SrTaB₄ (space group P6/mmm) by MACE-MPA-0 (machine-learned potential) (remark: without LO-TO splitting) → maximum zone-center phonon frequency (no LO-TO splitting) 612 cm-1
BaPbCl₄ (space group P4/mmm) by GAM (remark: without LO-TO splitting) → maximum zone-center phonon frequency (no LO-TO splitting) 193 cm-1
Cu₂InAlS₂Se₂ (space group P1) by PET-OMAD-S+D3(BJ) (machine-learned potential) (remark: without LO-TO splitting) → maximum zone-center phonon frequency (no LO-TO splitting) 432 cm-1
TaNiSi₂ (space group Cmcm) by PBEsol (remark: doubtful: it relaxed to a cell whose proportions differ from the given one's by over 8%; without LO-TO splitting) → maximum zone-center phonon frequency (no LO-TO splitting) 526 cm-1
Cs₂Cu₂HfSe₄ (space group C222) by PET-OMat-S (machine-learned potential) (remark: without LO-TO splitting) → maximum zone-center phonon frequency (no LO-TO splitting) 246 cm-1
Hf₃SSe₅ (space group P31m) by MACE-MPA-0+D3(BJ) (machine-learned potential) (remark: without LO-TO splitting) → maximum zone-center phonon frequency (no LO-TO splitting) 288 cm-1
SrPtGa (space group P2₁3) by PET-OMat-S (machine-learned potential) (remark: without LO-TO splitting) → maximum zone-center phonon frequency (no LO-TO splitting) 218 cm-1
Ga₄Al₄P₅As₃ (space group Pmm2) by SevenNet-0 (machine-learned potential) (remark: without LO-TO splitting) → maximum zone-center phonon frequency (no LO-TO splitting) 394 cm-1
MgHg₄Se₂Te₃ (space group I-4m2) by PBEsol (remark: without LO-TO splitting) → maximum zone-center phonon frequency (no LO-TO splitting) 270 cm-1
CsSiN (space group P4/nmm) by PBEsol (remark: without LO-TO splitting) → maximum zone-center phonon frequency (no LO-TO splitting) 1138 cm-1
LaYBi2 (space group P4/mmm) by PBEsol (remark: without LO-TO splitting) → maximum zone-center phonon frequency (no LO-TO splitting) 139 cm-1
AgCa₂GaS₄ (space group Pmn2₁) by PET-MAD-S 1.6 (machine-learned potential) (remark: without LO-TO splitting) → maximum zone-center phonon frequency (no LO-TO splitting) 352 cm-1
Fe₂Co₄Pd (space group R3m) by MACE-MPA-0 (machine-learned potential) (remark: without LO-TO splitting) → maximum zone-center phonon frequency (no LO-TO splitting) 232 cm-1
MgCd₅ZnTe₇ (space group R3m) by PET-OMAD-S (machine-learned potential) (remark: without LO-TO splitting) → maximum zone-center phonon frequency (no LO-TO splitting) 261 cm-1
NaScSn2O6 (space group P4/mmm) by SevenNet-l3i5+D3(BJ) (machine-learned potential) (remark: without LO-TO splitting) → maximum zone-center phonon frequency (no LO-TO splitting) 823 cm-1
AgNi₂InSb (space group P3m1) by PET-OMat-S (machine-learned potential) (remark: without LO-TO splitting) → maximum zone-center phonon frequency (no LO-TO splitting) 220 cm-1